First-principles data

r2SCAN+rVV10//rev-vdW-DF2 predicts that adsorbed CO on Mo(110) (remark: the same calculation in rev-vdW-DF2 missed its lab check) has an E_ads (negative if bound) of -2.17 eV and a ΔE_f (vs. CH4(g), H2O(g), H2(g)) of 0.90 eV. HSE06-D3//r2SCAN+rVV10 predicts that SiF4 adsorbate on monoclinic HfO2(001) bearing 7.6 bridging F per nm² from fluorination (coverage 0.95 per nm², intact) (remark: not checked against measurements; one of several forms of this termination; the surface is metastable, as it has a lower form; at best metastable, as a reacted form is lower in r2SCAN+rVV10) has an adsorption energy E_ads (negative = exothermic) of -1.03 eV. r2SCAN+rVV10 gives SiMe3(NMe2) adsorbed on dried amorphous SiO2, with strained, exposed Si and 1.4 free OH per nm² (coverage 0.69 per nm², intact) (remark: this method missed its lab check; one small patch, and a learned potential made the glass; the surface is metastable, as it has a lower form) an adsorption energy E_ads (negative = exothermic) of -1.85 eV. RPBE-D3//r2SCAN+rVV10 predicts that SiH2Cl2 on clean β-Si3N4(0001) (coverage 0.67 per nm², intact) (remark: not checked against measurements; partly dissociated, with a bond stretched by over 18%; the surface is metastable, as it has a lower form; at best metastable, as a reacted form is lower in r2SCAN+rVV10) has an adsorption energy E_ads (negative = exothermic) of -2.94 eV. HSE06-D3//r2SCAN+rVV10 predicts that GaMe3 adsorbed on Si(111), with one Cl on each top Si atom (coverage 0.87 per nm², intact) (remark: not checked against measurements) has an adsorption energy E_ads (negative = exothermic) of -0.42 eV. r2SCAN+rVV10//rev-vdW-DF2 predicts that N2* on Ru(0001) at an EtCp precoverage of 1.9 nm⁻² (1.59 nm² cell) (remark: the same calculation in rev-vdW-DF2 missed its lab check on clean surfaces) has an E_ads (negative if bound) of -0.94 eV. ωB97M-V//r2SCAN+rVV10 gives BiCl3 adsorbed on hydroxylated α-Al2O3(0001), with 15.3 bridging OH per nm² (coverage 0.73 per nm², intact) (remark: not checked against measurements) an adsorption energy E_ads (negative = exothermic) of -1.87 eV. RPBE-D3//r2SCAN+rVV10 gives HNMe2 adsorbed on fluorinated rutile SnO2(110), with 4.7 terminal F and 4.7 bridging F per nm² (coverage 0.78 per nm², intact) (remark: not checked against measurements; the gap nearly closes, so it's sensitive to the cell and method; depends on the slab's thickness) an adsorption energy E_ads (negative = exothermic) of -1.18 eV. r2SCAN+rVV10 predicts that NH2 adsorbed on diamond(100)-(2×1), with one H on each dimer atom (coverage 0.99 per nm², intact) (remark: not checked against measurements) has an adsorption energy E_ads (negative = exothermic) of -0.16 eV. RPA@PBEsol//r2SCAN+rVV10 gives HCl on a GaN(0001) slab with NH2 on three out of four top Ga atoms and NH3 on the others (coverage 0.95 per nm², intact) (remark: not checked against measurements; the slab has an unscreened polarization field; at best metastable, as a reacted form is lower in r2SCAN+rVV10) an adsorption energy E_ads (negative = exothermic) of -0.09 eV. rev-vdW-DF2 predicts that PhSH adsorbed on bare β-Mo2N(001) (coverage 0.69 per nm², intact) (remark: the same calculation in r2SCAN+rVV10 missed its lab check; the surface is metastable, as it has a lower form; at best metastable, as a reacted form is lower in r2SCAN+rVV10) has an adsorption energy E_ads (negative = exothermic) of -2.88 eV. rev-vdW-DF2 predicts that NH(ads) on clean Rh(111) (coverage 1.01 per nm², intact) (remark: the same calculation in r2SCAN+rVV10 missed its lab check) has an adsorption energy E_ads (negative = exothermic) of -4.79 eV.